DFT results

r2SCAN + Landauer transport gives W substituting for Ni at the Σ9 (221)[1-10] symmetric tilt grain boundary in CsCl-type NiAl (4.06 solute atoms per nm²) (remark: this method missed its lab check on pure metals' clean boundaries; a lower structure may exist; may not be converged) a specific resistance added to the clean boundary's of 0.26 fΩ m², a specific resistance of 1.37 fΩ m², a mean electron reflection probability of 59.2 % and a Landauer conductance per area of 0.4315 ×10¹⁵ S/m².
PBEsol + Landauer transport gives the N-containing symmetric tilt CSL boundary Σ13 (510)[001] in fcc-Cu (interstitial, 3.07 solute atoms per nm²) (remark: the same calculation in r2SCAN missed its lab check on pure metals' clean boundaries; may not be converged) a specific resistance added to the clean boundary's of 0.399 fΩ m², a specific resistance of 0.510 fΩ m², a mean electron reflection probability of 36.7 % and a Landauer conductance per area of 0.7179 ×10¹⁵ S/m².
PBEsol + Landauer transport predicts that Ti on the Al site at the Σ3 (111)[1-10] symmetric tilt grain boundary of CsCl-type RuAl (3.24 solute atoms per nm²) (remark: the same calculation in r2SCAN missed its lab check on pure metals' clean boundaries; the solute hardly binds there; the solute's site lies off the boundary plane; may not be converged) has a specific resistance added to the clean boundary's of -0.060 fΩ m², a specific resistance of 1.43 fΩ m², a mean electron reflection probability of 66.5 % and a Landauer conductance per area of 0.4642 ×10¹⁵ S/m².
r2SCAN + Landauer transport predicts that B at the Σ11 (113)[1-10] symmetric tilt grain boundary in bcc W (interstitial, 1.0 solute atoms per nm²) (remark: this method missed its lab check on pure metals' clean boundaries; may not be converged) has a specific resistance added to the clean boundary's of -0.010 fΩ m², a specific resistance of 1.33 fΩ m², a mean electron reflection probability of 53.4 % and a Landauer conductance per area of 0.4005 ×10¹⁵ S/m².
LAK + Landauer transport gives magnesium at a Σ3 (110) twist grain boundary in body-centered cubic molybdenum (substituting for Mo, 2.37 solute atoms per nm²) (remark: the same calculation in r2SCAN missed its lab check on pure metals' clean boundaries; the solute hardly binds there; the solute's site lies off the boundary plane; may not be converged) a specific resistance added to the clean boundary's of 0.207 fΩ m², a specific resistance of 0.999 fΩ m², a mean electron reflection probability of 52.6 % and a Landauer conductance per area of 0.5267 ×10¹⁵ S/m².
LDA + Landauer transport predicts that the Co impurity in the coherent twin boundary (Σ3 [1-10](111) symmetric tilt) of FCC Ir (substituting for Ir, 1.3 solute atoms per nm²) (remark: the same calculation in r2SCAN missed its lab check on pure metals' clean boundaries; the functionals differ widely on the added resistance; what a magnetic solute adds depends strongly on the functional; may not be converged) has a specific resistance added to the clean boundary's of 0.0305 fΩ m², a specific resistance of 0.127 fΩ m², a mean electron reflection probability of 19.6 % and a Landauer conductance per area of 1.546 ×10¹⁵ S/m².
LAK + Landauer transport gives Ru at the Σ9 (114)[1-10] symmetric tilt boundary in face-centred cubic Rh (substituting for Rh, 0.82 solute atoms per nm²) (remark: the same calculation in r2SCAN missed its lab check on pure metals' clean boundaries; may not be converged) a specific resistance added to the clean boundary's of 0.008 fΩ m², a specific resistance of 0.407 fΩ m², a mean electron reflection probability of 49.3 % and a Landauer conductance per area of 1.211 ×10¹⁵ S/m².
LAK + Landauer transport predicts that W substituting for Cu at the Σ5 (310)[001] symmetric tilt grain boundary in θ-CuAl2 (1.1 solute atoms per nm²) (remark: the same calculation in r2SCAN missed its lab check on pure metals' clean boundaries; may include another fault beside the boundary; may not be converged) has a specific resistance added to the clean boundary's of 0.386 fΩ m², a specific resistance of 0.910 fΩ m², a mean electron reflection probability of 45.3 % and a Landauer conductance per area of 0.4974 ×10¹⁵ S/m².